According to r²SCAN, HoSeF [Pnma] (at 600 K) has a 3rd-order/2nd-order force ratio in percent for thermal displacements with classical statistics of 25, a percent 4-phonon contribution to τ⁻¹ of heat-carrying phonons of 22 and an off-diagonal contribution to lattice thermal conductivity in percent of 12.
According to r²SCAN, ScTe [P6_3/mmc] (at 300 K) has a 3rd-order/2nd-order force ratio in percent for thermal displacements with classical statistics of 21, a percent 4-phonon contribution to τ⁻¹ of heat-carrying phonons of 8 and an off-diagonal contribution to lattice thermal conductivity in percent of 5.